[PBEsol] PtAu (P-6m2), Li substituting for Au, 1 in 18: substitution energy E_sub = -1.75 eV
[LDA] In2GaAs3(11-20) surface (P3m1, No. 156), 8.4 Å thick: electron affinity (EA) = 4.26 eV
[GFN1-xTB (tight binding)] ordered In0.25Al0.75As0.5P0.5 (C2, No. 5): max. Γ phonon freq. (computed cell) = 427.8 cm^-1
[PBE] CdBiS2Br(110) surface (C2/m, No. 12), 7.8 Å thick: VBM depth below vacuum = 6.19 eV